* Sc₂CoAl₈ (P4/mmm), Ti_{Sc} center, site fraction 1/8: optB86b-vdW DOS near E_F (about ±0.4 eV) 0.341 states/eV per atom
* Sc₃Hf₅N₈ (R3̄m), V_{Sc}[0] center, supercell of 32 atoms: r²SCAN+SOC DOS near E_F (about ±0.4 eV) 0.197 states/eV per atom
* AgCu3Al6 (P3m1), In substituting for Al (site 4 of 6), 1 in 24: SOGGA DOS near E_F (about ±0.4 eV) 0.280 states/eV per atom
* Si27PC4 (P1), middle pair: GFN1-xTB (tight binding) DOS near E_F (about ±0.4 eV) 0.224 states/eV per atom
* CaRh₆Ge₃Sb (P6̄m2), Si_{Ge} center, site fraction 1/9: DFT-HSE06 DOS near E_F (about ±0.4 eV) 0.260 states/eV per atom
* PtCu₅Zn₆ (Immm), Cu_{Zn}[0] center (next to 7 Cu, 1 Pt and 4 Zn), supercell of 36 atoms: DFT-PBEsol DOS near E_F (about ±0.4 eV) 0.278 states/eV per atom
* La₂PdAs (Cmcm): DFT-r2SCAN DOS near E_F (about ±0.4 eV) 0.576 states/eV per atom
* Mg8Rh2Au (P-1), neutral H interstitial, 33-atom cell: DFT-PBEsol DOS near E_F (about ±0.4 eV) 0.341 states/eV per atom
* Hf₂Ti₂Te₃S₃Se₂ (P1): rev-vdW-DF2 DOS near E_F (about ±0.4 eV) 0.343 states/eV per atom, excess enthalpy over a mechanical mixture of Cm HfTiS₃Se and Cm HfTiTe₃Se 8.888 meV per atom
* Sn₃Si₁₁C₂ (P3m1): r²SCAN+SOC DOS near E_F (about ±0.4 eV) 0.114 states/eV per atom
* Ti₃MoCo₂Ge₃ (Amm2): DFT-r2SCAN DOS near E_F (about ±0.4 eV) 0.573 states/eV per atom
* TiMo₃S₂Te₆ (P3m1), As_{Te} center (site 1 of 6), site fraction 1/24: DFT-r2SCAN DOS near E_F (about ±0.4 eV) 0.259 states/eV per atom